Simulation summary

Calculations on the orthorhombic ordered NbAs0.5P0.5(010) surface (Imm2) (thickness t = 3.4 Å) with DFT-PBE yield a surface energy γ of 1.81 J/m2.

Calculations on the antifluorite Li2O(111) surface (thickness t = 5.3 Å) with DFT-r2SCAN yield a surface energy γ of 0.66 J/m2.

With PET-OMat-S (machine-learned potential), we obtain for the (001) surface of MnTe2 (Pa-3) (6.7 Å film) a surface energy γ of 0.34 J/m2.

With DFT-PBE, we obtain for the tetragonal ordered Cd0.2Zn0.8Se(100) surface (I-4m2) (thickness t = 4.0 Å) (remark: doubtful: it includes the strain energy of another functional's geometry) a surface energy γ of 0.28 J/m2.

Calculations on the chalcopyrite-type ZnSnSb2(110) surface (thickness t = 8.8 Å) with PET-OMat-S (machine-learned potential) yield a surface energy γ of 0.43 J/m2.

With SevenNet-l3i5 (machine-learned potential), we obtain for the orthorhombic ordered Si1.5Ge0.5C(100) surface (Imm2) (thickness t = 9.4 Å) a surface energy γ of 1.04 J/m2.

With DFT-PBE, we obtain for the (100) surface of CaPd2P2 (I4/mmm) (6.2 Å film) (remark: doubtful: it includes the strain energy of another functional's geometry) a surface energy γ of 1.02 J/m2.

Calculations on the rhombohedral KGdO2(11-20) surface (R-3m) (thickness t = 5.2 Å) with PET-OMat-S (machine-learned potential) yield a surface energy γ of 1.06 J/m2.